First-principles data

According to DFT (r2SCAN), N_O in a-InGaZnO₄ (O site, d(Ga–O) = 1.85, 1.86 Å and d(Zn–O) = 2.11 Å in the defect-free cell) (remark: a learned potential made the glass; not checked against measurements, and a related check on crystals missed; a single hole may be bound too weakly; one site in one model; includes a lasting rearrangement of the glass) has a (+1/0) level's depth below the conduction band minimum of 0.69 eV and a (+1/0) level relative to the valence band maximum of 0.57 eV.